substitutional Al on Ta sites at the (10-12) twin boundary of WC-type TaN, solute on the Ta site 2.3 Å away from the interface plane, boundary area of 0.69 nm² per solute atom by r2SCAN (remark: not checked against measurements) => solute segregation energy, referenced to a substitutional site in bulk TaN (negative values favour segregation) 0.02 eV